CdSiP2 (I-42d) | r²SCAN+rVV10 (remark: the highest of several in any direction) | ν_LO(Γ): 508 cm-1